DFT results

A Cl atom (in AlCl2; bonded to Al, and to Hf of the surface) of reacted AlCl3 (split into AlCl2 (on Hf and O) and Cl (on Hf)) on pristine monoclinic HfO$_2$(001) (coverage 0.95 × 10¹⁴ cm⁻²) was studied in HSE06 ΔSCF on r2SCAN+rVV10 geometries (remark: not checked against measurements; the surface is metastable, as it has a lower form; other products may be lower), where its E$_B$(Cl 2p3/2) − E$_B$(Cl 2p3/2, Cl bonded to Al in AlCl$_3$ gas) equals -2.04 eV.